DFT (PBEsol) predicts that cubic TiNiCoAl (space group F-43m, cubic) has a ΔH<sub>f</sub> of -0.6 eV per atom.
SCAN+rVV10 predicts that hexagonal NdHI<sub>2</sub> (space group P6<sub>3</sub>/mmc, hexagonal) (remark: doubtful: it includes the strain energy of another functional's geometry) has a ΔH<sub>f</sub> of -1.6 eV per atom.
r2SCAN-L predicts that cubic NbPtGa (space group F-43m, cubic) has a ΔH<sub>f</sub> of -0.6 eV per atom.
hybrid DFT (HSE06) gives SrCd2O3 (space group Cmmm) a ΔH<sub>f</sub> of -1.4 eV per atom.
DFT (r2SCAN) gives rhombohedral BaMg<sub>2</sub>Sb<sub>2</sub>O<sub>8</sub> (space group R-3, rhombohedral) a ΔH<sub>f</sub> of -2.2 eV per atom.
SevenNet-0+D3(BJ) (machine-learned potential) predicts that tetragonal K<sub>2</sub>CdGeS<sub>4</sub> (space group I-4, tetragonal) has a ΔH<sub>f</sub> of -1.0 eV per atom.
PET-OMat-S (machine-learned potential) predicts that tetragonal Ba<sub>2</sub>Se<sub>3</sub> (space group I4<sub>1</sub>md, tetragonal) has a ΔH<sub>f</sub> of -1.6 eV per atom.
PET-MAD-S 1.6 (machine-learned potential) gives trigonal Zn<sub>3</sub>Cd<sub>3</sub>SeTe<sub>5</sub> (space group P3m1, trigonal) a ΔH<sub>f</sub> of -0.6 eV per atom.
DFT (PBEsol) predicts that triclinic MgCdHg<sub>3</sub>O<sub>5</sub> (space group P1, triclinic) has a ΔH<sub>f</sub> of -0.9 eV per atom.
rVV10 predicts that Ga3AlBi3As (space group Pm) (remark: doubtful: it includes the strain energy of another functional's geometry) has a ΔH<sub>f</sub> of 0.0 eV per atom.
DFT-LDA predicts that tetragonal HgCd<sub>2</sub>ZnTe<sub>4</sub> (space group I-4, tetragonal) has a ΔH<sub>f</sub> of -0.3 eV per atom.
PET-OMAD-S+D3(BJ) (machine-learned potential) predicts that KGaGeSe3S (space group P1) has a ΔH<sub>f</sub> of -0.6 eV per atom.